compound  space group  case  functional  remark  formation energy [eV]
orthorhombic Au₂PdHf  Pmmn, no. 59  neutral hafnium-on-gold antisite, 32-atom cell, chemical potentials of the pure elements  PBEsol  -  0.84
orthorhombic AlCr₂VB₄  Pmmm, no. 47  neutral nitrogen interstitial, 32-atom cell, chemical potentials of the pure elements  PBEsol  -  0.12
hexagonal Al₂ScB₆  P6/mmm, no. 191  neutral aluminum-on-boron antisite, 54-atom cell, chemical potentials of the pure elements  PET-OMat-S (machine-learned potential)  -  4.07
orthorhombic Si₆CGe₅  C222, no. 21  neutral oxygen interstitial, 24-atom cell, chemical potentials of the pure elements  LDA  doubtful: it includes the strain energy of another functional's geometry  -2.62